Compound  Symmetry  Case  Method  Remark  Result
Se-substituted polar orthorhombic HfO2 (Pca2_1) with Se on 3.12% of the anion sites  -  fully relaxed Hf32O62Se2 supercell, single-domain, x_1 along the long axis and x_3 along P, with P referenced to fluorite  DFT-r2SCAN  not checked against measurements  elastic constant C11 370 GPa; elastic constant C22 361 GPa; elastic constant C33 360 GPa; elastic constant C23 127 GPa; elastic constant C13 107 GPa; elastic constant C12 156 GPa
amorphous Si3N4 with 4.3 NH2 and 4.3 NH per nm²  -  etch step (*N)2(*NH)SiF + HF(g) + HF(g) → (*N)2SiF2 + *NH2 + HF(g) (HF breaking the Si-N back bond (to *NH), with a second HF as the proton's relay), at the Si that starts bonded to F at 1.61, N at 1.70, N at 1.78 and N at 1.82 Å, whose 1.70 Å bond breaks, 1.16 nm² cell  RPBE//r2SCAN+rVV10  r2SCAN+rVV10 missed its lab check on barriers; a higher saddle may lie on the way; its edge-sharing tetrahedra may be unusually reactive; one patch of a glass that a learned potential made; one site of one small amorphous model; the path runs on past a lower adduct; the saddle covers only a later part of the step; the surface is metastable, as it has a lower form  ETS (relative to separated reactants) 1.46 eV
O(2×2)/Ru(0001) surface with hcp-site O at 1/4 ML coverage  -  C atom (bonded to 3 H and C; 2.9 Å above the adsorbate-free surface's top heavy atom; one of 2 alike) of intact adsorbed SiH2(NEt2)2, adsorbed at an areal density of 0.57/nm²  RPBE ΔSCF on r2SCAN+rVV10 geometries  not checked against measurements; partly dissociated, with a bond stretched by over 18%; at best metastable, as a reacted form is lower; a bond of the surface opens  core-level C 1s binding-energy shift (relative to C bonded to 3 H and C in gaseous SiH2(NEt2)2, after adding the adsorbate-free surface's work function) -0.06 eV
AlMo3  Pm-3n, cubic  substitutional Cu on the Mo site  optB86b-vdW on r2SCAN geometries  not checked against measurements  dissolution energy of Cu with elemental bulk Cu and Mo as reference states 1.73 eV
O vacancy plus H close to the interface between amorphous SiO2 and β-phase Ga2O3(-201)  -  at a depth of 1.0 Å inside the β-Ga2O3, measured from interface 1  HISS  one site in one model; a metastable level in HSE06; the passivant doesn't stay bonded at the defect; the defect moves or rebonds away from this site; a nearby site is lower; a lower state of another sort isn't counted; includes a wider rearrangement of the stack; its depth differs with its charge; the same calculation in HSE06 missed its lab check  thermodynamic transition level ε(+3/+2) relative to the β-Ga2O3 VBM 3.34 eV
polar orthorhombic (Pca21) HfO2 with Sc on 6.25% of the cation sites and compensating vacancies on 1.56% of the O sites  -  (001) film under +3% biaxial strain, one quasirandom Hf30Sc2O63 supercell, lowest of the unconstrained polarization-reversal paths found, 32 f.u. reversed  DFT-PBEsol  not checked against measurements; the path passes a structure below both polar states; its saddle is one of uniform reversal  transition-state energy for polarization switching, relative to the initial polar state 10.4 meV per formula unit
amorphous multicomponent oxide with In, Ga and Zn cations in a mole ratio of 1:2:1  -  O atom (bonded to 2 In and 2 Ga at 1.94 to 2.44 Å), sample 8, generated by quenching, no defect introduced  r2SCAN with semicore states  such values missed their lab check; a learned potential made the glass  ¹⁷O C_Q 5.18 MHz
gas-phase dissociation YH(OiPr)2⁺ (rearranged) → Y(OiPr)2⁺ + H  -  -  ωB97M-V//ωB97X-D3(BJ)  not checked against measurements  dissociation energy (T = 0 K) 1.14 eV
wurtzite aluminum nitride  P63mc, hexagonal  substitutional Ge on the Al site complexed with substitutional Y on the Al site, q = +1  DFT-r2SCAN  -  atoms-in-molecules (AIM) charge of one nitrogen atom 1.2 Å from the defect's center -2.04 e; atoms-in-molecules (AIM) charge of one nitrogen atom 2.4 Å from the defect's center -2.14 e; atoms-in-molecules (AIM) charge of one nitrogen atom 2.5 Å from the defect's center -2.15 e; avg. Bader charge (2 N sites, 2.7 Å from defect center) -2.29 e; partial charge q from Bader analysis of one N atom 3.3 Å away from the defect center, the lower in signed value of 2 types there -2.41 e; N QTAIM charge (single atom, 3.3 Å from the defect centre, higher-valued of 2 site types there) -2.14 e
the reaction Co(iPr-amd)2* → Co(iPr-amd)* + iPr-amd* on Si-terminated CoSi2(111)  -  iPr-amd: N,N'-diisopropylacetamidinate  RPBE//rev-vdW-DF2  may be bound too weakly, as this method favours another spin; the reactant is unbound in this method, so this means little  activation energy from the adsorbed reactant 0.22 eV
(111) surface of β-PbF2  -  ligand transfer F* + Si(CH3)4 → CH3* + SiF(CH3)3, which hands CH3 to a top Pb atom (originally bonded to 7 F), 1.35 nm² surface cell  rev-vdW-DF2//r2SCAN+rVV10  not checked against measurements; a surface atom is also pulled from its site; may include a rearrangement of the surface  ΔE (separated reactants → separated products) 1.05 eV; reaction energy before product desorption, relative to the separated reactants 0.51 eV; energy to desorb the gaseous product 0.54 eV
anatase titanium dioxide  I41/amd, tetragonal  substitutional Mn on the Ti site, charge -1, spin 2, about D2d symmetry, nucleus: O with 2 Ti at 1.85 to 1.92 Å and 1 Mn at 2.02 Å, 2.02 Å from the atom with the most spin, mean of 4 alike  r2SCAN on HSE06 geometries  in a test radical the isotropic part was over 25% off the all-electron value  isotropic ¹⁷O hyperfine constant A_iso -11.4 MHz; ¹⁷O anisotropic hfi parameter (A∥ − a)/2 -0.57 MHz
In2O3 in the amorphous state  -  In atom (bonded to 6 O; 2.62 Å from the defect) at interstitial H (charge -1; as H on metal; nearest metals In at 1.7 Å, In at 2.2 Å, In at 2.6 Å, In at 2.8 Å and In at 2.9 Å)  DFT-r2SCAN  not checked against measurements; a learned potential made the glass; usually not the lowest form at this charge; without the cell's charged background, about 0.2 eV higher per unit of positive charge; with the core hole its sign may differ  initial-state In 1s core-level shift (CLS) from the mean In binding energy in the defect-free film 0.09 eV; In 1s binding energy shift without final-state effects, relative to the same atom in the absence of the defect -0.10 eV
Al0.25Ga0.75N with SiO2 films on its polar faces  -  Al atom (bonded to 4 N at 1.80 to 1.91 Å; 1.8 Å from the defect's centre; 1.4 Å into the Al0.25Ga0.75N from the interface at the N face (000-1) of Al0.25Ga0.75N) at an N dangling bond (backed by two Al and one Ga) (charge -1; 1.1 Å into the Al0.25Ga0.75N from the interface at the N face (000-1) of Al0.25Ga0.75N) in a stack  HSE06 ΔSCF  atoms' shifts narrowly missed their lab check; one small model of the interface; the frozen core made Al's shifts 12% off in test molecules  Al 2p binding energy shift with respect to the same atom without the defect -1.09 eV
elementary step MoOCl4* → MoOCl3* + Cl* on the Si termination of Mo3Si(110) at 14.8 nm⁻² H precoverage  -  surface cell area 1.35 nm²  harmonic transition-state theory on optB88-vdW//rev-vdW-DF2  the same calculation in rev-vdW-DF2 missed its lab check on clean surfaces' barriers; the saddle has no imaginary mode on a rigid slab; the layer rearranges into a higher form than its reference, and a lower one may exist; any barrier to entering the layer is left out; may be too fast, as any rise to the separated fragments isn't counted  log10 of the reactive uptake coefficient at 300 °C, excluding site blocking by the layer 0.0
wz-AlN with a cation-site Y concentration of 8.33%  -  (0001) film under -3% biaxial strain, one quasirandom Al44Y4N48 supercell, lowest of the unconstrained polarization-reversal paths found, 48 f.u. reversed  HSE06 on r2SCAN+rVV10 geometries  -  calculated bandgap (at the transition state) 4.73 eV
aqueous conversion of [Zr(C3H6NO3)(OH)3(H2O)] (distorted octahedral, singlet, ligand bound by 1 amine N and 1 carboxyl O, protonated at alcohol O) to [Zr(C3H6NO3)(OH)3] (octahedral, singlet, ligand bound by 1 alcohol OH, 1 amine N and 1 carboxyl O, protonated at coordinated alcohol O)  -  balanced by liquid water; ligand, in any protonation state: L-serinate  PBE0-D3(BJ)/SMD//B3LYP-D4 with no outer waters  not checked against measurements  standard Gibbs energy change at 25 °C -1.8 kJ mol⁻¹
VSi2  P6222  free-standing 0.97 nm diameter [2-1-10] nanowire, 27 atoms per repeat, as V9Si18  DFT-r2SCAN  this method missed its lab check on elements' work functions; partly reconstructed from the ideal cut; magnetic here, unlike the bulk, perhaps spuriously  work function 4.47 eV
gaseous AlBr  -  name: aluminium monobromide  G0W0@ωB97X-D3(BJ)//ωB97X-D3(BJ)  -  binding energy of occupied level 1, counted from the highest, with levels of like energy grouped 9.2 eV
Ge4Se3S  P-1  interstitial Na, an ordered alloy  r2SCAN+rVV10  -  net atomic charge of Na from Bader analysis, defect charge state +1 0.82 e
4H-silicon carbide  P63mc, hexagonal  substitutional Ge on the Si site complexed with an interstitial H atom, at the k site of Si, total magnetic moment 1 μ_B for q = 0 and 0 μ_B for q = -1  DFT-HSE06  one charge is never the lowest (negative U); the pair isn't bound at some charges; such energies were too low in their lab check  vertical transition energy for radiative electron capture, initial charge state 0 1.22 eV; vertical photoionisation energy for electron release from charge state -1 2.56 eV; classical (Franck-Condon) emission energy for radiative hole capture at charge -1 0.58 eV; vertical photoionization energy for hole emission from charge state 0 1.92 eV
amorphous InZnO_x (In/Zn = 5/1)  -  O atom (bonded to 3 In; 2.91 Å from the defect) at an O vacancy with one H 4.1 Å away (charge +1; as H on metal; the missing O was bonded to 4 In; the metals nearest to the vacant site are In at 2.2 Å, In at 2.3 Å, In at 2.5 Å, In at 2.7 Å and Zn at 2.9 Å)  LAK on r2SCAN geometries  such values missed their lab check; a learned potential made the glass  ¹⁷O C_Q 5.62 MHz
amorphous multicomponent oxide with In, Ga and Zn cations in a mole ratio of 2:3:1  -  O atom (bonded to 2 In, 1 Ga and 1 Zn; 2.68 Å from the defect) at an O vacancy (charge 0; the missing O was bonded to 2 In and 2 Ga; nearest metals Ga at 1.6 Å, In at 1.8 Å, In at 2.5 Å, Ga at 2.8 Å and Zn at 2.9 Å)  LAK on r2SCAN geometries  such values missed their lab check; a learned potential made the glass  ¹⁷O C_Q 4.52 MHz
gas-phase ligand exchange Pt(CH3)3Cp + AlCl3 → Pt(CH3)3Cl + AlCpCl2  -  -  transition-state theory with Eckart tunneling on r2SCAN-D4//ωB97X-D3(BJ)  not checked against measurements; in ωB97M-V at 300 °C it's limited by the products' separation, so only an upper bound; overstated, as the saddle lies below the reactants  log10 of the high-pressure-limit rate constant (cm³ molecule⁻¹ s⁻¹) at 100 °C -19.9; log10 of the high-pressure-limit rate constant (cm³ molecule⁻¹ s⁻¹) at 200 °C -17.4; log10 of the high-pressure-limit rate constant (cm³ molecule⁻¹ s⁻¹) at 300 °C -15.8; log10 of the high-pressure-limit rate constant (cm³ molecule⁻¹ s⁻¹) at 400 °C -14.8
tetragonal rutile tin dioxide  -  substitutional Ga on the Sn site complexed with substitutional Ta on the Sn site, charge +1, spin 1/2, about Cs symmetry, nucleus: Sn with 6 O at 2.06 to 2.07 Å, 4.66 Å from the atom with the most spin  DFT-HSE06  the isotropic part lacks core polarization  tin-119 hyperfine tensor eigenvalue with the smallest absolute value 13.1 MHz; A(¹¹⁹Sn) principal value (middle in magnitude) 13.2 MHz; principal ¹¹⁹Sn hyperfine coupling constant of largest magnitude 14.3 MHz
HZO  Pc, monoclinic  substitutional N on the O site complexed with substitutional Y on the Zr site, polar orthorhombic phase, Hf and Zr in alternate (001) planes, charge +1, spin 1/2, on the O site with 2 Hf and 1 Zr at a mean 2.11 Å, about C1 symmetry, nucleus: Hf with 6 O at 2.01 to 2.20 Å and 1 N at 2.16 Å, 2.16 Å from the atom with the most spin  r2SCAN on HSE06 geometries  the isotropic part lacks core polarization  A_iso(¹⁷⁷Hf) -12.8 MHz; axial part (A∥ − A_iso)/2 of the ¹⁷⁷Hf hyperfine tensor 0.50 MHz
amorphous InGaO_x (In/Ga = 1/5)  -  O atom (bonded to 3 Ga; 2.90 Å from the defect) at an O vacancy (charge +2; the missing O was bonded to 1 In and 2 Ga; nearest metals Ga at 2.5 Å, In at 2.7 Å, In at 3.4 Å, Ga at 3.6 Å and Ga at 3.7 Å)  LAK on r2SCAN geometries  such values missed their lab check; a learned potential made the glass; includes a lasting rearrangement of the glass  ¹⁷O C_Q 4.13 MHz
Ag diffusion along the coincident-site Ru(0001)/TiN(111) heterointerface (Ti-terminated TiN)  -  coincidence-site match of 16:13 surface cells, θ = 13.9°, TiN strain 0.3%, 0.3%  RPBE  the same calculation in r2SCAN missed its lab check; an idealized interface  energy difference between substitutional Ag and the most stable state of Ag there 0.00 eV; energy of the Ag_Ru–V_Ru pair relative to the most stable Ag state there 1.28 eV
gaseous Sb(NCO)3  -  name: tris(isocyanato)antimony  binary-encounter-Bethe (BEB) theory on Hartree-Fock orbitals with an ωB97M-V threshold  not checked against measurements  position of the maximum in the electron ionisation cross-section 91 eV
uncovered (0001) face of cobalt  -  Cl atom (bonded to 3 Co of the surface; one of 2 alike) of reacted WCl6 (split into Cl4W (on Co) and 2 × Cl (on Co)), adsorbed at an areal density of 1.19/nm²  RPBE ΔSCF on r2SCAN+rVV10 geometries  its lab check passed, but had no case like this; other products may be lower  binding energy of the Cl 2p3/2 photoemission line (zero at the Fermi level, calibrated using one measured line) 198.62 eV
missing O atom with F added, near the boundary of amorphous ZrO2 on amorphous Al2O3  -  distance from interface 1 into the amorphous Al2O3: 0.9 Å  DFT-r2SCAN  one site in one model; includes a wider rearrangement of the stack; a lower structure may be missing; not checked against measurements  detachment energy of fluorine as a free atom when the Fermi level lies at the valence band edge of amorphous ZrO2 3.62 eV; binding energy of F relative to a free F atom (positive if bound), Fermi level at midgap of amorphous ZrO2 5.62 eV
amorphous In-Ga-Zn oxide (In:Ga:Zn = 3:2:1)  -  In atom (bonded to 6 O at 2.14 to 2.28 Å), defect-free, quenched sample 7  r2SCAN with semicore states  such values missed their lab check, which had only other elements; a learned potential made the glass  C_Q (e²qQ/h) of ¹¹⁵In -144 MHz